When the Co impurity in the coherent twin boundary (Σ3 [1-10](111) symmetric tilt) of FCC Cu (taking the place of copper atoms, 3.01 solute atoms per square nanometre) is calculated with DFT (r2SCAN) (remark: the solute's site lies off the boundary plane), the shortest Co–Cu interatomic distance is 2.53 angstrom, the Bader charge of the Co solute is 0.19 e, the expansion normal to the boundary relative to the clean boundary is 0.01 angstrom and the magnetic moment of the Co solute is 1.84 μB.